Simulation summary

| Formula | System | lab value | Theory | Calculated smallest direct gap [eV] |
|---|---|---|---|---|
| cotunnite (Cl₂Pb) | (110)-oriented surface, 3.6 Å slab | bulk Cl2Pb (orthorhombic, Pnma): band gap 4.86 eV (5 K, from n=1 and n=2 excitons, assumed hydrogenic, exciton series) | HSE06 | 4.471 |